Simulation summary

| Formula | Symmetry | Theory | Remark | Result |
|---|---|---|---|---|
| trigonal RbAgRuCl₆ | P312, #149 | r²SCAN | - | mean atomic volume 30.2 Å3/atom |
| In5AsSb4 | I-4 | LAK | - | E_f -0.35 eV/atom |
| Hf2InP | P63/mmc | PBEsol | - | mean atomic volume 20.1 Å3/atom |
| triclinic CoS₂O₇ | P1̄, #2 | r²SCAN | doubtful: it includes the strain energy of another functional's geometry | E_f -1.39 eV/atom |